orthorhombic ordered W₀.₂₅Mo₀.₇₅S₂ (space group Pmm2, no. 25) / r²SCAN+D3(BJ) / unit cell dimension a: 3.169 Å / b lattice parameter: 12.34 Å / c lattice constant: 5.490 Å / density: 5.634 g/cm^3 / average nearest-neighbor distance ⟨dNN⟩: 2.400 Å / shortest W–neighbor distance in the first coordination shell: 2.397 Å
tetragonal SnZnPF (space group P4/mmm, no. 123) / r2SCAN meta-GGA / formation enthalpy: -0.7 eV atom⁻¹
orthorhombic ordered Hf₀.₂₅Zr₀.₇₅O₂ (space group Pmm2, no. 25), +1.2% axial strain in the [001] direction / DFT (PBEsol) / longest center-to-vertex distance in the O coordination polyhedron: 2.625 Å / average transverse strain: -0.127 %
V2NbTa2C5 (space group Immm), -1.2% uniaxial strain along [010] / DFT (PBE) / mean density of states in a window of roughly ±0.2 eV centred on EF: 0.464 states/eV per atom / strain energy: 3.382 meV per atom / axial stress under uniaxial loading (tensile positive): -8.060 GPa
molybdic oxide (MoO₃), isolated sheet / LAK / conduction band minimum below the vacuum level: 6.3 eV
orthorhombic ordered Au₃Sn₀.₅Ge₀.₅ (space group Pmm2, no. 25) / DFT (PBEsol) / formation enthalpy: 0.0 eV atom⁻¹
rhombohedral ZrMoN₂ (space group R3̄m, no. 166) / rSCAN / mean density of states in a window of roughly ±0.2 eV centred on EF: 0.512 states/eV per atom / mean Fermi velocity ⟨vF⟩: 4.881 10⁵ m/s
orthorhombic Ba₂SrHfTi₂O₉ (space group Cmmm, no. 65), -2% isotropic strain within the (001) plane / DFT (PBE) / calculated band gap: 2.1 eV
hexagonal TaTi₂C₂Si (space group P6̄m2, no. 187), -0.8% axial strain in the [112̄0] direction / SevenNet-0 (machine-learned potential) / strain energy: 0.550 meV per atom / axial stress under uniaxial loading (tensile positive): -1.781 GPa
trigonal ZrNb₄VN₆ (space group P3m1, no. 156), under an applied pressure of 4 GPa / DFT (PBEsol) / change in cell volume: -1.212 %
Al2GaP2As (space group P3m1) / PET-OMat-S (machine-learned potential) / volume: 22 Å^3/atom
2H-SiC (space group P63mc), started as wurtzite / DFT-LDA (remark: doubtful: it includes the strain energy of another functional's geometry) / energy per atom referenced to the R3m structure: 3.43 meV per atom
tetragonal ordered Sn₀.₂₅Si₀.₂₅Ge₀.₅ (space group I4̄2d, no. 122) / BLYP / volume: 28 Å^3/atom
rhombohedral Co₂NiCu₂ (space group R3m, no. 160), -0.5% isotropic strain within the (0001) plane / DFT (PBEsol) / magnetic moment: 0.7 Bohr magnetons per atom
tetragonal ordered CuGa₀.₅Al₀.₅Se₂ (space group I4̄, no. 82), -1.5% axial strain in the [001] direction / DFT (PBE) / unit cell dimension a: 5.696 Å / c lattice constant: 11.05 Å / density: 5.000 g/cm^3 / average nearest-neighbor distance ⟨dNN⟩: 2.436 Å / shortest Se–neighbor distance in the first coordination shell: 2.431 Å / longest center-to-vertex distance in the Se coordination polyhedron: 2.465 Å
orthorhombic Zr₄O₇Te (space group Pmm2, no. 25), -2.4% axial strain in the [010] direction / DFT (PBEsol) / volume: 14 Å^3/atom